Calculated properties

hybrid DFT (HSE06) predicts that Li2AuInCl6 (space group R3) has a calculated electronic band gap of 3.35 eV. PET-OMat-S (machine-learned potential) gives LaCuZnGa2 (space group I-4m2) a lowest zone-centre optic mode frequency (negative when imaginary) of 50.73 cm⁻¹. DFT (r2SCAN) predicts that BaSrLaTaO6 (space group R3) has an average electron effective mass of 0.86 m_0. PET-OMAD-S (machine-learned potential) predicts that BaSrPdGa (space group R3m) (remark: without LO-TO splitting) has an ω_max(Γ) of 179 cm⁻¹. DFT (r2SCAN) gives BaRh2Cu3 (space group P6/mmm) (remark: doubtful) an avg. NN distance rNN of 2.668 angstrom, a unit-cell edge length a of 5.190 angstrom and a mean Cu-site bond distance (CN = 8) of 2.605 angstrom. DFT (r2SCAN) predicts that Sc2C3N6 (space group C2/m) (remark: without LO-TO splitting) has an ω_max(Γ) of 2137 cm⁻¹. DFT (PBEsol) predicts that ordered Hg0.25Zn0.75S0.75Te0.25 (space group R3m) (-1.6% uniaxial strain along [1-100]) (remark: doubtful: the cells may differ in a second way, such as a distortion that only some of them made, so their differences needn't come from the stated change) has a lowest zone-centre optic mode frequency (negative when imaginary) of 17.85 cm⁻¹. r2SCAN+D3(BJ) predicts that Rb4BeAs2 (space group R-3m) (remark: doubtful: it includes the strain energy of another functional's geometry) has an E_f of -0.53 eV/atom. B1WC gives ZnB2GeO6 (space group R-3) a calculated smallest direct gap of 5.881 eV. DFT (PBEsol) predicts that ordered Sr0.8Ca0.2S (space group I4/mmm) (remark: without LO-TO splitting) has an ω_max(Γ) of 288 cm⁻¹. DFT (r2SCAN) predicts that MgLaLuSiO6 (space group R3) has a calculated electronic band gap of 5.54 eV. DFT (r2SCAN) gives AuNiP (space group P4/nmm) a calculated electronic band gap of 0.00 eV. r2SCAN+D3(BJ) predicts that ZrS3 (space group P2_1/m) (-1% uniaxial strain along [100]) has a strain energy per atom of 0.712 meV/atom and a uniaxial stress σ (positive in tension) of -1.103 GPa. DFT (PBEsol) gives VWGe (space group P-62m) a volume per atom of 14.5 Å^3/atom. r2SCAN+D3(BJ) gives InSeI (space group C2/m) a hole eff. mass (directional harmonic avg.) of 0.586 m_0. DFT-LDA gives Sc4RuCo (space group I422) a density of states within about 0.2 eV of the Fermi energy of 1.097 states/eV per atom.